Computed values

a-InGaZnO₄ (cooling rate 3 K/ps), O atom (neighbours Zn at 1.94 Å (which has 4 O), Zn at 2.05 Å (4 O), In at 2.19 Å (6 O), Zn at 2.22 Å (5 O); 2.35 Å from the defect) at interstitial H (charge 0; as H on metal; nearest metals Zn at 1.8 Å, Zn at 2.1 Å, In at 2.6 Å, Zn at 2.8 Å and In at 3.1 Å) | HSE06 on r²SCAN geometries (remark: a learned potential made the glass; the structure isn't a minimum in HSE06; this form is never the stable one in HSE06) | ¹⁷O Fermi contact term -17.7 MHz | ¹⁷O hyperfine principal value (smallest in magnitude) 0.2 MHz | ¹⁷O hyperfine coupling Ayy (intermediate-magnitude principal value) 0.5 MHz | ¹⁷O hyperfine tensor eigenvalue of greatest magnitude -53.7 MHz